First-principles data

## LiLa2NbO6 in P21/c, -0.5% uniaxial strain along [001]
r²SCAN results
remark: doubtful
harmonic mean of the directional hole effective masses: 2.411 m0

## tetragonal Tl2CdGeO4 in I-4
MACE-MPA-0 (machine-learned potential) results
lowest zone-center optical phonon frequency (negative if imaginary): -79.65 cm^-1

## Zr4GaSiC2 in P-6m2
PET-OMat-S (machine-learned potential) results
lowest zone-center optical phonon frequency (negative if imaginary): 69.37 cm^-1

## monoclinic HfH2S2 in C2/m
LDA results
remark: doubtful
effective mass of electrons: 0.56 m0

## tetragonal WIrNi2Ge2 in P4mm
r²SCAN results
theoretical density: 13.24 g/cm^3
mean nearest-neighbour distance: 2.403 Å
lattice constant a: 3.607 Å
cell length c: 6.157 Å
average distance from the Ir site to its 13 nearest neighbors: 2.838 Å

## cubic RbSrRhF6 in F-43m
PBEsol results
theoretical min. direct gap: 2.099 eV

## monoclinic CuAgMgSiSe2Te2 in C2
PET-OMat-S (machine-learned potential) results
bulk elastic modulus: 47 GPa

## AsOFCl2 in P21/c, at 4 GPa
mBJ results
theoretical min. direct gap: 4.563 eV

## NiCuAl4 in C2/m
HSE12s results
theoretical band gap: 0.00 eV

## orthorhombic FeC4O4 in Ibam, ε_[100] = -2%, uniaxial
MS-PBEl results
theoretical min. direct gap: 2.638 eV

## trigonal Tl2MnF6 in P-3m1
r²SCAN results
elastic stiffness coefficient c33: 39.14 GPa
elastic stiffness coefficient c44: 10.43 GPa
maximum local spin moment: 2.576 μ_B
Hill-averaged Poisson ratio: 0.355
polycrystalline longitudinal sound velocity: 2.620 km/s
polycrystalline shear wave velocity: 1.241 km/s

## tetragonal BaSrCa4P2As2 in I4mm
PBEsol results
remark: doubtful
harmonic mean of the directional hole effective masses: 1.548 m0

## monoclinic Sr2BiNbO6 in C2/m
PBEsol results
effective mass of electrons: 0.47 m0

## MgPb3S2SeTe in I4mm, +1.6% uniaxial strain along [110], other dimensions held
r²SCAN results
median photon energy of the optical transitions: 3.272 eV
E_strain: 1.725 meV atom⁻¹
tension-positive uniaxial stress: 1.255 GPa

## tetragonal Ca5In4Al in P4/mmm, lattice parameters set to Ca5Mg4Al values
PBEsol results
density of electronic states g(E) within roughly 0.2 eV on either side of the Fermi level: 0.472 states/eV per atom
polycrystalline shear modulus in the Voigt-Reuss-Hill approximation: 18.64 GPa
Young's modulus (Voigt–Reuss–Hill average): 45.57 GPa
elastic stiffness coefficient c11: 38.06 GPa
elastic stiffness coefficient c12: 22.72 GPa
elastic stiffness coefficient c13: 21.60 GPa

## C4H10Se in P1, +1.5% biaxial strain in the (010) plane
rVV10 results
harmonic mean of the directional hole effective masses: 5.676 m0

## orthorhombic ErLuNi2Ga4 in Amm2
r²SCAN results
volume per atom: 16.5 Å3/atom

## triclinic C16H4Cl4N4 in P-1, at 1 GPa
r²SCAN results
theoretical band gap: 1.74 eV

## hexagonal CaRh5 in P6/mmm
PET-OMat-S (machine-learned potential) results
polycrystalline shear modulus in the Voigt-Reuss-Hill approximation: 63.70 GPa
Young's modulus (Voigt–Reuss–Hill average): 167.9 GPa
elastic stiffness coefficient c11: 225.8 GPa
elastic stiffness coefficient c12: 103.5 GPa
elastic stiffness coefficient c13: 100.4 GPa
elastic stiffness coefficient c33: 347.1 GPa

## tetragonal Ru2CoPt4Al in P4/mmm
PBEsol results
remark: not the ground state
total magnetic moment per atom: 0.33 Bohr magnetons per atom

## tetragonal Ta2Ir5RuAl4 in I4/mmm
MACE-MPA-0 (machine-learned potential) results
polycrystalline shear modulus in the Voigt-Reuss-Hill approximation: 127.3 GPa
Young's modulus (Voigt–Reuss–Hill average): 328.6 GPa
elastic stiffness coefficient c11: 422.4 GPa
elastic stiffness coefficient c12: 190.2 GPa
elastic stiffness coefficient c13: 186.3 GPa
elastic stiffness coefficient c33: 380.3 GPa

## rhombohedral W7Co6 in R-3m, (10-10) biaxial strain, ε = +1.2%
r²SCAN results
lattice constant a: 4.745 Å
cell length c: 26.05 Å
theoretical density: 15.91 g/cm^3
mean nearest-neighbour distance: 2.478 Å
shortest Co nearest-neighbour distance: 2.328 Å
longest Co–X distance (X = first-shell neighbor): 2.949 Å

## orthorhombic Hf4Pd4BiSb3 in Fmm2
r²SCAN+D3(BJ) results
theoretical density: 10.60 g/cm^3
mean nearest-neighbour distance: 2.740 Å
lattice constant a: 6.073 Å
unit-cell edge length b: 8.622 Å
cell length c: 20.52 Å
average distance from the Pd site to its 9 nearest neighbors: 2.813 Å

## Bi4Sc4Se8TeS3 in Pm
rev-vdW-DF2 results
theoretical density: 5.890 g/cm^3
mean nearest-neighbour distance: 2.742 Å
lattice constant a: 6.882 Å
unit-cell edge length b: 3.989 Å
cell length c: 19.37 Å
conventional unit cell angle β: 97.13 °